First-principles data

crystal & symmetry & case & experiment & theory & result \\
\hline
velikite (SnHgCu$_2$S$_4$) & - & - & density = 5.66 g/cm³ (tetragonal, from X-ray cell) & r2SCAN & theoretical density 5.59 g/cm^3; ΔE vs. competing phases 6 meV atom⁻¹; cohesive energy 3.30 eV per atom; density of states at the Fermi energy 0.00 per eV per atom \\
Ag3Cu3P2S8 & P1 & interstitial H & - & r²SCAN, against HSE06's band edges & defect donor level below the conduction band edge 1.12 eV; deepest defect level measured from the nearest band edge 1.12 eV; acceptor level above the VBM 1.21 eV; formation energy of interstitial H⁺ with the Fermi level at the valence band maximum 0.67 eV \\